Calculated properties

According to r²SCAN+rVV10 with HSE06 band edges, P4/mmm K2PtCl4(201) on P21/c HfO2(10-1) has a valence band discontinuity ΔE$_v$ (positive if higher in the film) of 0.89 eV and a conduction band discontinuity ΔE$_c$ (positive if higher in the film) of -1.70 eV.
At the r²SCAN with hybrid band edges level, the a-Al$_{0.8}$La$_{0.2}$O$_{1.5}$/1L WSe$_2$ interface (remark: a learned potential made the glass; this method failed its lab check) shows an electron injection barrier of 1.882 eV and a hole injection barrier of 3.079 eV.
According to a dielectric-dependent hybrid + SOC, the LaLuO$_3$/PbZrO$_3$ heterojunction, pseudomorphic on PbZrO$_3$(001) (remark: this method failed a lab check: barrier for electrons) has a conduction band discontinuity ΔE$_c$ (positive if higher in the second layer) of -2.719 eV.
At the r²SCAN+rVV10 level, the TbHg (110)/InGaSb$_2$ (100) [zincblende (110)] interface (remark: this method failed a lab check: work of separation) shows a work of separation of 1.60 J/m^2.
At the r²SCAN+rVV10 with HSE06 band edges level, I-42d CuGaS2(110) on F-43m SiC(110) shows a valence band discontinuity ΔE$_v$ (positive if higher in the film) of 0.49 eV and a conduction band discontinuity ΔE$_c$ (positive if higher in the film) of 0.45 eV.
At the r²SCAN+rVV10 level, the Ta$_2$O$_5$ (111)–Sn (100) interface shows an interface distance d$_{int}$ of 2.17 Å.
According to r²SCAN+rVV10 with HSE06 band edges, P42/m La2Pd2O5(110) on C2/c SrAl4O7(100) has a valence band discontinuity ΔE$_v$ (positive if higher in the film) of 1.90 eV and a conduction band discontinuity ΔE$_c$ (positive if higher in the film) of -0.83 eV.
According to r²SCAN+rVV10 with HSE06 band edges, the CaMg$_2$As$_2$ (0001)/MgGeO$_3$ (110) heterojunction has a valence band discontinuity ΔE$_v$ (positive if higher in the film) of 4.16 eV and a conduction band discontinuity ΔE$_c$ (positive if higher in the film) of 1.42 eV.
At the r²SCAN+rVV10 level, the NiGe (011)/Bi$_2$O$_2$Se (112) interface (remark: this method failed a lab check: work of separation) shows a work of separation of 1.33 J/m^2.
According to r²SCAN+rVV10, the Tc (0001)/SmSI (0001) interface (remark: this method failed a lab check: work of separation) has a work of separation of 0.49 J/m^2.
At the r²SCAN+rVV10 level, P4/nmm BaHBr(001) on F-43m BP(100) shows a work of separation of 0.33 J/m^2, a minimum atom–atom distance between film and substrate of 3.48 Å and an interfacial dipole shift of 0.25 eV.
According to r²SCAN+rVV10 with HSE06 band edges, Pnma Ni2Ge(101) on P-3m1 BaMg2P2(0001) (remark: this method failed a lab check: a barrier's change between two metals on one substrate) has a φ$_{Bn}$ of 0.59 eV and a φ$_{Bp}$ of 1.17 eV.
According to r²SCAN+rVV10, the rock salt-type TaN (001)–Fe (110) interface has an angle of contact of 77 deg and an interface distance d$_{int}$ of 2.11 Å.
At the r²SCAN+rVV10 level, the MoP (10-10)/NaMgAs (001) interface shows a minimum atom–atom distance between film and substrate of 3.11 Å and an interfacial dipole shift of 2.30 eV.
At the r²SCAN+rVV10 level, the NiMnSb (100)/SrPo (100) interface (remark: this method failed a lab check: work of separation) shows a work of separation of 1.10 J/m^2.
According to r²SCAN+rVV10 with HSE06 band edges, the LiTaO$_3$ (10−10)–Ti (0001) interface has a φ$_{Bn}$ of 0.72 eV.
At the r²SCAN+rVV10 with HSE06 band edges level, R-3m CdCN2(01-12) on P4/nmm LaSF(001) shows a valence band discontinuity ΔE$_v$ (positive if higher in the film) of 0.73 eV and a conduction band discontinuity ΔE$_c$ (positive if higher in the film) of 1.97 eV.
At the DFT (r2SCAN) level, interstitial Na at the Si/Si$_{0.75}$Ge$_{0.25}$(001) interface (sheet concentration of 0.83×10¹⁴ atoms/cm²) (remark: the alloy is an ordered stand-in) shows a dopant energy at the interface relative to that in bulk Si$_{0.75}$Ge$_{0.25}$ of 0.00 eV and a dopant segregation energy (interface minus Si bulk) of -0.13 eV.
According to DFT (r2SCAN), Ga in place of Ge or Si at the interface of Ge on Si0.25Ge0.75(001) (1.59×10¹⁴ per cm²) (remark: the alloy is an ordered stand-in) has an energy for Ge-site substitution in the Si$_{0.25}$Ge$_{0.75}$ interior with respect to the main interfacial site of 0.12 eV, an energy for Si-site substitution in the Si$_{0.25}$Ge$_{0.75}$ interior with respect to the main interfacial site of 0.11 eV, a relative energy (Si-site substitution in the 6th Si$_{0.25}$Ge$_{0.75}$ atomic layer vs. main interfacial site) of 0.10 eV, a site energy for Ge-site substitution in the third atomic plane of Si$_{0.25}$Ge$_{0.75}$ (referenced to the main interfacial site) of 0.09 eV, a relative energy (Ge site in the 2nd atomic layer of Si$_{0.25}$Ge$_{0.75}$ vs. main interface site) of 0.08 eV and a relative energy E$_{rel}$ at the germanium site in the 1st atomic plane of Si$_{0.25}$Ge$_{0.75}$ (main interface site taken as zero) of 0.07 eV.
At the r²SCAN+rVV10 level, P63/m Ti3Se4(10-10) on P6/mmm Li3N(10-10) shows a minimum atom–atom distance between film and substrate of 1.81 Å and an interfacial dipole shift of 2.38 eV.
According to r²SCAN+rVV10, the ScAl$_3$N$_4$ (010)/1L WS$_2$ interface (remark: an idealized interface; this method failed its lab check) has a relaxed-ion A/C of the interface of 5.0 m²/F and an additional equivalent oxide thickness (EOT) including ionic relaxation of 1.7 Å.
At the r²SCAN with HSE06 band edges level, the FeB$_4$/Si (100) interface (remark: this method failed its lab check) shows a φ$_{Bn}$ of 0.37 eV and a φ$_{Bp}$ of 0.75 eV.
According to r²SCAN+rVV10 with HSE06 band edges, Fm-3m LuS(100) on Pnna GeAsSe(001) (remark: this method failed a lab check: a barrier's change between two metals on one substrate) has a φ$_{Bn}$ of 0.52 eV and a φ$_{Bp}$ of 1.76 eV.
At the r²SCAN+rVV10 level, the cubic C (111)/CoSi$_2$ (111) interface (remark: an idealized interface; this method failed its lab check) shows a relaxed-ion A/C of the interface of -3.6 m²/F and an additional equivalent oxide thickness (EOT) including ionic relaxation of -1.2 Å.